{"compound": "Ag2MgGeS4", "space_group": "I-4, tetragonal", "method": "LDA", "reciprocal of the direction-averaged inverse hole effective mass [m₀]": 0.516}
{"compound": "TaCoSi", "space_group": "F-43m", "method": "AM05", "remark": "doubtful", "reciprocal of the direction-averaged inverse hole effective mass [m₀]": 0.671}
{"compound": "Zn2Mg2Hg3Se7", "space_group": "P1, triclinic", "method": "PBEsol", "reciprocal of the direction-averaged inverse hole effective mass [m₀]": 0.163, "isotropic shear modulus μ (Hill approximation) [GPa]": 17.50, "Young's modulus (Voigt–Reuss–Hill average) [GPa]": 47.31, "ω_max(Γ) of the simulation cell [1/cm]": 283.1, "formation energy referenced to the R3 phases of Hg3Zn4Se7 and Hg3Mg4Se7 [meV per atom]": 2.298, "Poisson's ratio from the Hill-averaged bulk and shear moduli": 0.352}
{"compound": "Mo2WSSe5", "space_group": "Cm, monoclinic", "method": "rev-vdW-DF2", "reciprocal of the direction-averaged inverse hole effective mass [m₀]": 0.919}
{"compound": "Zn3Be3S4Te2", "space_group": "P3m1, trigonal", "method": "TASK", "reciprocal of the direction-averaged inverse hole effective mass [m₀]": 0.374}
{"compound": "InBAl3N5", "space_group": "R3m", "method": "optB88-vdW", "reciprocal of the direction-averaged inverse hole effective mass [m₀]": 0.716}
{"compound": "Sn3GeRuP4", "space_group": "P1, triclinic", "method": "PBEsol", "reciprocal of the direction-averaged inverse hole effective mass [m₀]": 0.819, "isotropic shear modulus μ (Hill approximation) [GPa]": 55.90, "Young's modulus (Voigt–Reuss–Hill average) [GPa]": 140.2, "ω_max(Γ) of the simulation cell [1/cm]": 373.4, "formation energy referenced to the P1 phases of Ge4RuP4 and Sn4RuP4 [meV per atom]": 21.67, "Poisson's ratio from the Hill-averaged bulk and shear moduli": 0.254}
{"compound": "HfSi2C3", "space_group": "P3m1, trigonal", "method": "TASK", "reciprocal of the direction-averaged inverse hole effective mass [m₀]": 2.139}
{"compound": "GaAlN2", "space_group": "P3m1", "system": "at 6 GPa", "method": "GLLB-SC", "reciprocal of the direction-averaged inverse hole effective mass [m₀]": 0.773}
{"compound": "In2ZnTe2Se2", "space_group": "C2, monoclinic", "method": "PBEsol+U", "reciprocal of the direction-averaged inverse hole effective mass [m₀]": 0.193}
{"compound": "ordered Sc0.5In0.5N", "space_group": "P-3m1, trigonal", "method": "r2SCAN", "reciprocal of the direction-averaged inverse hole effective mass [m₀]": 0.426, "isotropic shear modulus μ (Hill approximation) [GPa]": 128.3, "Young's modulus (Voigt–Reuss–Hill average) [GPa]": 316.9, "elastic stiffness c11 [GPa]": 392.2, "elastic stiffness c12 [GPa]": 111.4}
{"compound": "Al4In2P5As", "space_group": "P3m1, trigonal", "method": "LDA", "reciprocal of the direction-averaged inverse hole effective mass [m₀]": 0.293}